Q: What does GGA-PBEsol give for magnesium metagermanate (R32) (same cell size and shape as MgSnO<sub>3</sub>)?
A: The mean NN distance is 2.019 angstrom and the mean Ge-site bond distance (CN = 6) is 2.005 angstrom.